amorphous SiO2 with 2.1 OSiMe3 and 2.1 OH per nm², O atom (in C2H4O2; bonded to H and C; donating an H bond to O) of reacted acetic acid (turned into C3H7O2 (with CH3 from the slab, on Si)), coverage 0.69 per nm² / PBEsol ΔSCF on r2SCAN+rVV10 geometries (remark: its lab check passed, but had no case like this; one small patch, and a learned potential made the glass; the surface is metastable, as it has a lower form; other products may be lower) / oxygen 1s ionisation energy referred to the adsorbate-free surface's vacuum level after calibration against a single measured line: 537.24 eV / O 1s BE shift from the substrate signal: -0.30 eV